Computed values

r²SCAN run on BiGa₂OF₇ (Imm2) (remark: signs depend on the cell's orientation) finished: ions' part of the Pockels coefficient (r33) = 4.84 pm/V, ions' part of the Pockels coefficient (r42) = 1.72 pm/V, ions' part of the Pockels coefficient (r13) = 1.42 pm/V, ions' part of the Pockels coefficient (r23) = 1.32 pm/V, ions' part of the Pockels coefficient (r51) = 0.10 pm/V
r²SCAN run on ferroelectric LiTaO₃ (R3c) (remark: signs depend on the cell's orientation) finished: ions' part of the Pockels coefficient (r33) = 22.6 pm/V, ions' part of the Pockels coefficient (r51) = 10.3 pm/V, ions' part of the Pockels coefficient (r13) = 6.93 pm/V, ions' part of the Pockels coefficient (r22) = 2.32 pm/V
r2SCAN and r2SCAN+rVV10 run on YGaS₃ (Ama2) (remark: signs depend on the cell's orientation) finished: ions' part of the Pockels coefficient (r33) = 1.95 pm/V, ions' part of the Pockels coefficient (r23) = -2.00 pm/V, ions' part of the Pockels coefficient (r13) = -0.09 pm/V, ions' part of the Pockels coefficient (r51) = 0.16 pm/V, ions' part of the Pockels coefficient (r42) = -0.47 pm/V
r2SCAN and r2SCAN+rVV10 run on POF (P2₁) (remark: signs depend on the cell's orientation) finished: ions' part of the Pockels coefficient (r32) = -3.37 pm/V, ions' part of the Pockels coefficient (r43) = -2.22 pm/V, ions' part of the Pockels coefficient (r22) = -3.08 pm/V, ions' part of the Pockels coefficient (r52) = 1.60 pm/V, ions' part of the Pockels coefficient (r63) = 0.99 pm/V, ions' part of the Pockels coefficient (r41) = 0.77 pm/V
r²SCAN run on Ba₂Zn₂O₂TeSe (P3m1) (remark: signs depend on the cell's orientation) finished: ions' part of the Pockels coefficient (r33) = -2.01 pm/V, ions' part of the Pockels coefficient (r51) = -0.35 pm/V, ions' part of the Pockels coefficient (r13) = -0.29 pm/V, ions' part of the Pockels coefficient (r22) = 0.33 pm/V
r²SCAN run on Rb₂TiF₆ (P6₃mc) (remark: signs depend on the cell's orientation) finished: ions' part of the Pockels coefficient (r13) = -0.70 pm/V, ions' part of the Pockels coefficient (r33) = -0.51 pm/V, ions' part of the Pockels coefficient (r51) = 0.05 pm/V
r2SCAN and r2SCAN+rVV10 run on K₃SbS₄ (I4̄3m) (remark: signs depend on the cell's orientation) finished: ions' part of the Pockels coefficient (r41) = 0.85 pm/V
r²SCAN run on Cu₂CdSiSe₄ (I4̄2m) (remark: signs depend on the cell's orientation) finished: ions' part of the Pockels coefficient (r41) = 0.53 pm/V, ions' part of the Pockels coefficient (r63) = 0.29 pm/V
r²SCAN run on Sm₃AgSiS₇ (P6₃) (remark: signs depend on the cell's orientation) finished: ions' part of the Pockels coefficient (r33) = 0.76 pm/V, ions' part of the Pockels coefficient (r13) = -0.48 pm/V, ions' part of the Pockels coefficient (r41) = 0.13 pm/V, ions' part of the Pockels coefficient (r51) = 0.00 pm/V
r²SCAN run on LuInO₃ (P6₃cm) (remark: signs depend on the cell's orientation) finished: ions' part of the Pockels coefficient (r33) = -1.33 pm/V, ions' part of the Pockels coefficient (r51) = 0.67 pm/V, ions' part of the Pockels coefficient (r13) = -0.23 pm/V
r²SCAN run on RbAg₃Cd(CN)₆ (P312) (remark: signs depend on the cell's orientation) finished: ions' part of the Pockels coefficient (r22) = -0.48 pm/V, ions' part of the Pockels coefficient (r41) = 0.10 pm/V
r²SCAN run on α-GaPO₄ (remark: signs depend on the cell's orientation) finished: ions' part of the Pockels coefficient (r11) = -0.12 pm/V, ions' part of the Pockels coefficient (r41) = -0.11 pm/V
r2SCAN and r2SCAN+rVV10 run on Sr₂B₂S₅ (P1) (remark: signs depend on the cell's orientation) finished: ions' part of the Pockels coefficient (r53) = -0.88 pm/V, ions' part of the Pockels coefficient (r31) = -0.29 pm/V, ions' part of the Pockels coefficient (r32) = -0.15 pm/V, ions' part of the Pockels coefficient (r13) = -1.50 pm/V, ions' part of the Pockels coefficient (r43) = 0.13 pm/V, ions' part of the Pockels coefficient (r21) = 0.29 pm/V
r2SCAN and r2SCAN+rVV10 run on La3CuSiSe7 (P63) (remark: signs depend on the cell's orientation) finished: ions' part of the Pockels coefficient (r33) = -0.82 pm/V, ions' part of the Pockels coefficient (r13) = -0.01 pm/V, ions' part of the Pockels coefficient (r51) = 0.01 pm/V, ions' part of the Pockels coefficient (r41) = 0.10 pm/V
r²SCAN run on defect chalcopyrite HgGa2S4 (I-4) (remark: signs depend on the cell's orientation) finished: ions' part of the Pockels coefficient (r41) = -2.27 pm/V, ions' part of the Pockels coefficient (r63) = -2.14 pm/V, ions' part of the Pockels coefficient (r51) = 0.30 pm/V, ions' part of the Pockels coefficient (r13) = 0.21 pm/V
r²SCAN run on GeO₂ (Ama2) (remark: signs depend on the cell's orientation) finished: ions' part of the Pockels coefficient (r42) = -0.69 pm/V, ions' part of the Pockels coefficient (r13) = 0.56 pm/V, ions' part of the Pockels coefficient (r51) = 0.52 pm/V, ions' part of the Pockels coefficient (r23) = -0.42 pm/V, ions' part of the Pockels coefficient (r33) = -0.08 pm/V